Calculated properties

BaYLiTe₃ (space group P2₁/m, no. 11) | DFT-HSE06 | theoretical band gap: 1.57 eV